DFT results

When a free-standing (001) slab of polar orthorhombic (Pca21) Hf0.5Zr0.5O2 with 2 cation layers (polar axis c, Hf and Zr in alternate planes, 1×2 cell, with 1 × (O²⁻ added on the positive face and O²⁻ taken off on the negative face) per 53 Å² cell, faces named by its polarization as cut) is calculated with r2SCAN+rVV10 (remark: not checked against measurements; the film left that phase as it relaxed, and what it became depends on the search), the surface excess energy per unit area relative to the parent crystal, averaged over both sides is 1.463 J/m^2, the energy difference E − Em (m: bulk monoclinic P21/c phase) is 1246.4 meV per cation and the vacuum level difference between the polar faces (positive minus negative) is 0.00 eV.

When the gas-phase ion-pair formation e⁻ + NiH(dmap) → Ni(dmap)⁺ + H⁻ + e⁻ (dmap: 1-dimethylamino-2-propoxo) is calculated with B2GP-PLYP-D3(BJ)//ωB97X-D3(BJ) (remark: not checked against measurements), the thermochemical reaction threshold ΔE(0 K) is 8.68 eV.

When Mg(EtCp)2 adsorbed on bare Cu(111) (0.67 intact molecules per nm²) is calculated with r2SCAN+rVV10 (remark: at best metastable, as a reacted form is lower in r2SCAN+rVV10), the slab deformation energy is 0.04 eV, the adsorbate preparation energy is 0.16 eV, the interaction energy of adsorbate and substrate frozen in their adsorbed geometries is -1.43 eV and the nonlocal correlation contribution to the adsorption energy (dispersion) is -0.77 eV.

When Y at the Ge position in ordered Ge0.25Si0.75 in P-4m2 (atomically ordered alloy, each species in equilibrium with its pure elemental phase) is calculated with hybrid DFT (HSE06) (remark: a hybrid suits this metal reservoir poorly; not checked against measurements), the midgap formation energy is 2.28 eV, the favoured charge state with the Fermi energy at the middle of the band gap is -1 e, the defect formation energy at the valence band maximum (q = 0) is 2.46 eV and the defect formation energy at the valence band maximum (q = -1) is 2.74 eV.

We ran HSE06 on r2SCAN geometries on an O atom (bonded to 2 In and 2 Zn; 2.84 Å from the defect) at an O vacancy holding two H (charge +2; as one H on metal and a hydroxyl; the missing O was bonded to 1 In, 1 Ga and 2 Zn; nearest metals Ga at 1.8 Å, In at 2.1 Å, Zn at 2.4 Å, Zn at 2.5 Å and In at 3.5 Å) in amorphous InGaZnO4 (cooled at 270 K/ps) (remark: such values missed their lab check; a learned potential made the glass) and found that its ¹⁷O quadrupole coupling C_Q (eQV_zz/h) is 1.53 MHz.

We ran rev-vdW-DF2 on Si2H6 adsorbed on the Mo(110) surface precovered with 7.1 × 10^14 F atoms/cm² (cell cross-section 1.12 nm^2) (remark: this method missed its lab check on clean surfaces; the layer rearranges into a higher form than its reference, and a lower one may exist; an adsorbate has partly split; an adsorbed state may be short-lived; it may split as it lands) and found that its surface binding energy of the adsorbate, Eb (negative if bound) is -2.46 eV.

We ran RPBE on the Σ19 [1-10] symmetric tilt GB with boundary plane (331) in BCC Nb (remark: the same calculation in r2SCAN missed its lab check; may depend on the cell's size) and found that its grain boundary energy is 1.103 J/m^2.

When an H atom (no metal; nearest O at 2.39 and 2.41 Å; H at 0.748 Å) at an O vacancy holding two H (charge +1; as H2; the missing O was bonded to 1 In, 2 Ga and 1 Zn; nearest metals Ga at 2.1 Å, Ga at 2.3 Å, In at 2.4 Å, Zn at 2.8 Å and Ga at 3.4 Å) in amorphous In-Ga-Zn oxide (In:Ga:Zn = 2:3:1) is calculated with LAK on r2SCAN geometries (remark: not checked against measurements; a learned potential made the glass; this form is never the stable one in HSE06), the one-third of the trace of the ¹H hyperfine tensor is 14.6 MHz, the A_min(¹H) (hyperfine principal value of smallest magnitude) is 11.3 MHz, the ¹H hyperfine coupling tensor principal component (intermediate in magnitude) is 14.2 MHz and the largest-magnitude principal value of the ¹H hyperfine tensor is 18.4 MHz.